First-principles data

formula & symmetry & case & theory & remark & surface energy [J/m2] & measured \\
\hline
FeCo2Pd2 & C2/m & (100) surface, 10.9 Å film & DFT (PBEsol) & - & 2.34 & - \\
Mg3ZnO4 & P3m1 & (11-20) surface, 4.8 Å film & DFT (LDA) & - & 1.52 & - \\
Al & Fm-3m & (001) surface, 16.1 Å film & MACE-MPA-0 (machine-learned potential) & - & 1.00 & Al (Fm-3m): mean surface energy 0.98 J/m² (crystal-vapor) \\
Ni (nickel) & Fm3̄m & (111) face, t_film = 10.2 Å & LDA (VWN) & doubtful: it includes the strain energy of another functional's geometry & 2.48 & Ni (Fm-3m): mean surface energy 1.81 J/m² (solid-vapor, at the melting point) \\
(010)-oriented ordered Hf₀.₅Zr₀.₅Si surface & P2₁/m & t_film = 5.7 Å & DFT (PBE) & - & 1.80 & - \\
PdTe₂ (palladium ditelluride) & P3̄m1 & (101̄0) face, t_film = 10.5 Å & DFT (LDA) & doubtful: it includes the strain energy of another functional's geometry & 0.76 & - \\
Sn2GeSeTe2 & P3m1 & (11-20) surface, 4.3 Å film & DFT (PBEsol) & - & 0.27 & - \\
(101̄0)-oriented ordered Sr₀.₅Ca₀.₅Mg₂ surface & P6₃mc & t_film = 11.0 Å & DFT (r2SCAN) & doubtful: it includes the strain energy of another functional's geometry & 0.62 & - \\
(112̄0)-oriented O3-sodium cobalt oxide surface & R3̄m & t_film = 5.8 Å & r2SCAN+rVV10 & - & 2.21 & - \\
HfZr2N3 & Immm & (001) surface, 14.4 Å film & DFT (PBE) & doubtful: it includes the strain energy of another functional's geometry & 2.53 & - \\
(112̄0)-oriented ordered InP₀.₅As₀.₅ surface & R3m & t_film = 4.2 Å & PET-OMAD-S (machine-learned potential) & - & 0.52 & - \\
(010)-oriented orthorhombic barium chloride surface & - & t_film = 4.7 Å & PET-OMat-S+D3(BJ) (machine-learned potential) & - & 0.29 & - \\
(112̄0)-oriented WC-type niobium nitride surface & P6̄m2 & t_film = 8.9 Å & DFT (LDA) & doubtful: it includes the strain energy of another functional's geometry & 3.49 & - \\
CdSnP2 & P3m1 & (11-20) surface, 8.3 Å film & PET-OMAD-S (machine-learned potential) & - & 0.50 & - \\
(010)-oriented orthorhombic TiNiSi surface & Pnma & t_film = 7.3 Å & DFT (PBEsol) & - & 2.83 & - \\
rock-salt RbF & Fm-3m & (001) surface, 11.5 Å film & DFT (PBEsol) & - & 0.24 & - \\